Q: What does PBEsol on HSE06 geometries give for a Mg substitutional on Ga adjacent to a Zn substitutional on Ga in 3C-GaP (charge -1, spin 1/2, about Cs symmetry, nucleus: P with 3 Ga at 2.33 to 2.35 Å and 1 Mg at 2.48 Å, 4.05 Å from the atom with the most spin) (remark: probably depends on the cell's size; the isotropic part lacks core polarization; in a test radical the isotropic part was over 25% off the all-electron value)?
A: The isotropic ³¹P hyperfine coupling constant is 18.9 MHz and the dipolar ³¹P hyperfine coupling T (A∥ = A_iso + 2T) is 17.4 MHz.

Q: What does PBEsol on HSE06 geometries give for a Ga substitutional on P in zinc blende InP in #216 (charge +3, spin 1/2, about Cs symmetry, nucleus: P with 4 In at 2.54 to 2.56 Å, 7.23 Å from the atom with the most spin, mean of 2 alike) (remark: this charge is never the stable one; the isotropic part lacks core polarization; in a test radical the isotropic part was over 25% off the all-electron value)?
A: The isotropic ³¹P hyperfine coupling constant is 19.9 MHz and the dipolar ³¹P hyperfine coupling T (A∥ = A_iso + 2T) is 6.10 MHz.

Q: What does hybrid DFT (HSE06) give for a P substitutional on Si adjacent to H at an interstitial site in HfSiO4 in #141 (charge -1, spin 1/2, about C1 symmetry, nucleus: P with 1 H at 1.40 Å and 4 O at 1.69 to 1.78 Å, part of the defect and with the most spin) (remark: this charge is never the stable one; the isotropic part lacks core polarization)?
A: The isotropic ³¹P hyperfine coupling constant is 2359 MHz and the dipolar ³¹P hyperfine coupling T (A∥ = A_iso + 2T) is 137 MHz.

Q: What does r2SCAN on HSE06 geometries give for a Mg substitutional on Si adjacent to a P substitutional on C in 4H-SiC (4H polytype, charge +1, spin 1, on the quasi-cubic site of C and the quasi-cubic site of Si, about Cs symmetry, nucleus: P with 3 Si at 2.14 to 2.16 Å and 1 Mg at 2.36 Å, part of the defect, 3.19 Å from the atom with the most spin) (remark: the isotropic part lacks core polarization)?
A: The isotropic ³¹P hyperfine coupling constant is 112 MHz and the dipolar ³¹P hyperfine coupling T (A∥ = A_iso + 2T) is 21.6 MHz.